rutile SnO2 (P4_2/mnm, no. 136), Li at an interstitial site (Li(i)), charge state +1
functional: r2SCAN + T-matrix
remark: not checked against measurements; the defect's scattering is probably a little low; a charged defect's resonance can depend on the cell's size
lowest resonant phonon-scattering frequency (sharp or broad, from the scattering phase shifts): 2.6 THz

wurtzite BeO (P6_3mc, no. 186), substitutional B impurity at the Be site (BBe), defect charge -1, B relaxes away from the ideal site
functional: HSE06 (partly with r2SCAN force constants) + T-matrix
remark: not checked against measurements; the defect's scattering is probably a little low; a charged defect's resonance can depend on the cell's size
lowest resonant phonon-scattering frequency (sharp or broad, from the scattering phase shifts): 5.4 THz